Simulation summary

DFT-r2SCAN gives a neutral Ba vacancy in 6H-BaRuO3 (P63/mmc) (site 4f at 1/3 2/3 0.09, Ba-rich) a formation energy of the unrelaxed defect of 6.92 eV and a change in total magnetic moment of 2 Bohr magnetons. DFT-r2SCAN gives the neutral Si vacancy in Al₂Si₂Sr₃ (Immm, No. 71) (Si-rich) a formation energy of the unrelaxed defect of 2.68 eV. DFT-r2SCAN predicts that the neutral O vacancy in GdKNaO₅Ta (P4/nmm, No. 129) (site 8j at 0.02 0.02 0.67, O-rich) has a formation energy of the unrelaxed defect of 6.46 eV and a change in total magnetic moment of 0.0 Bohr magnetons. DFT-r2SCAN gives the neutral Al vacancy in Al₁₆Hf₆Pd₇ (Fm3̄m, No. 225) (site 32f at 0.12 0.12 0.12, Al-rich) a formation energy of the unrelaxed defect of 2.03 eV and a change in total magnetic moment of 0.0 Bohr magnetons. DFT-r2SCAN gives the neutral C vacancy in C₂N₂S₂Sr (C2/c, No. 15) (C-rich) a formation energy of the unrelaxed defect of 6.06 eV and a change in total magnetic moment of 2 Bohr magnetons. DFT-r2SCAN gives a neutral Ag vacancy in Ag3AsS4 (Pmn21) (site 4b at 0.23 0.31 0.46, Ag-rich) a formation energy of the unrelaxed defect of 1.11 eV. DFT-r2SCAN predicts that a neutral C vacancy in YB2C (Pbam) (C-rich) has a formation energy of the unrelaxed defect of 3.37 eV. DFT-r2SCAN gives the neutral B vacancy in tau-B₆Co₂₁Zr₂ (B-rich) a formation energy of the unrelaxed defect of 2.13 eV and a change in total magnetic moment of 1 Bohr magnetons. DFT-r2SCAN predicts that the neutral Al vacancy in AlCo₂Si₂ (P3̄m1, No. 164) (Al-rich) has a formation energy of the unrelaxed defect of 2.59 eV and a change in total magnetic moment of 0.0 Bohr magnetons. DFT-r2SCAN gives the neutral Ge vacancy in AlFe₂Ge (Fm3̄m, No. 225) (Ge-rich) (remark: ends as Fe on Ge's site beside a vacancy of Fe) a formation energy of the unrelaxed defect of 2.36 eV and a change in total magnetic moment of 0.4 Bohr magnetons. r2SCAN+rVV10 predicts that the neutral O vacancy in B₂O₉S₂ (C2, No. 5) (site 4c at 0.17 0.35 0.58, O-rich) has a formation energy of the unrelaxed defect of 2.13 eV and a change in total magnetic moment of 0.0 Bohr magnetons. r2SCAN+rVV10 predicts that the neutral C vacancy in Pb₄(CO₃)Cl₆·H₂O (P2₁/m, No. 11) (C-rich) has a formation energy of the unrelaxed defect of 10.25 eV and a change in total magnetic moment of 2 Bohr magnetons. DFT-r2SCAN gives a neutral Co vacancy in TaCoP (Pnma) (Co-rich) a formation energy of the unrelaxed defect of 1.02 eV and a change in total magnetic moment of -2.8 Bohr magnetons. DFT-r2SCAN gives the neutral P vacancy in O₄PRh (Imma, No. 74) (site 8g at 0.25 0.58 0.25, P-rich) a formation energy of the unrelaxed defect of 12.06 eV and a change in total magnetic moment of 3 Bohr magnetons. r2SCAN+rVV10 predicts that the neutral Se vacancy in NaCl-type SeSn (Se-rich) has a formation energy of the unrelaxed defect of 2.71 eV and a change in total magnetic moment of 0.0 Bohr magnetons. DFT-r2SCAN gives the neutral Ge vacancy in Al₂Ge₂Y (P3̄m1, No. 164) (Ge-rich) a formation energy of the unrelaxed defect of 2.57 eV.